Computed values

We ran HSEsol on Sb₂SSeTe(010) surface (#11) (t_film = 8.1 Å) and found that its theoretical energy gap is 1.82 eV.

When CaC₂-I(110) surface (t_film = 8.1 Å) is calculated with HSE06@PBE, the theoretical energy gap is 2.90 eV.

When WC-type TaAs(112̄0) surface (t_film = 8.4 Å) is calculated with PBE, the theoretical energy gap is 0.00 eV.

When CoMn(101̄0) surface (#166) (t_film = 5.6 Å) is calculated with PBE (remark: doubtful), the theoretical energy gap is 0.00 eV.

In experiments on bulk GaN (P63mc), the band gap is 3.4 eV (bulk). When hexagonal GaN(101̄0) surface (t_film = 11.0 Å) is calculated with HSE06@PBE, the theoretical energy gap is 2.85 eV.

As measured, bulk TiO2 (rutile, P42/mnm) has a band gap of 3.03 eV (direct forbidden). When rutile TiO₂(001) surface (t_film = 5.9 Å) is calculated with PBE, the theoretical energy gap is 2.68 eV.

We ran PBEsol on HfZrTi₂O₈ (#3) and found that its theoretical energy gap is 2.81 eV.

As measured, bulk Ge2Sb2Te5 (amorphous) has an optical gap of 0.7 eV (Tauc gap, r = 2, approximate, Tauc plot). When Ge₂Sb₂Te₅(010) surface (#8) (t_film = 9.0 Å) is calculated with LDA, the theoretical energy gap is 0.00 eV.